{"compound": "(121) CuGaGeS4 surface", "space_group": "I-4", "method": "r²SCAN", "remark": "may be polar", "surface energy [J/m2]": 0.7}
{"compound": "Ca3BiP", "space_group": "Pm-3m", "system": "(110) surface", "method": "r2SCAN+rVV10", "remark": "may be polar", "surface energy [J/m2]": 1.3}
{"compound": "(210) MgZn3S4 surface", "space_group": "P-43m", "method": "r²SCAN", "surface energy [J/m2]": 0.8}
{"compound": "(321) Zr2Si surface", "space_group": "I4/mcm", "method": "r²SCAN", "surface energy [J/m2]": 2.2}
{"compound": "(110) Sr2AuSb surface", "space_group": "Fm-3m", "method": "r2SCAN+rVV10", "surface energy [J/m2]": 0.7}
{"compound": "(010) monoclinic Ga2S3 surface", "space_group": "Cc", "method": "r²SCAN", "surface energy [J/m2]": 0.4}
{"compound": "BaSrSiO4", "space_group": "P21/m", "system": "(102) surface", "method": "r2SCAN+rVV10", "surface energy [J/m2]": 0.8}
{"compound": "monoclinic Cu2SiS3", "space_group": "Cc", "system": "(110) surface", "method": "r²SCAN", "surface energy [J/m2]": 0.4}
{"compound": "(02-21) Ti6Ga2N surface", "space_group": "P-3m1", "method": "r²SCAN", "surface energy [J/m2]": 2.1}